Formula, Space group, System, Functional, Remark, Result
ordered Ge₀.₅Si₂.₅N₄, "Pm, monoclinic", "neutral nitrogen interstitial, 28-atom supercell, elemental reference states", MACE-MPA-0+D3(BJ) (machine-learned potential), -, formation energy 4.27 eV
Cs3Sb2I9, P-3m1, -, PBE+D3(BJ), doubtful: it includes the strain energy of another functional's geometry, formation energy -1.21 eV per atom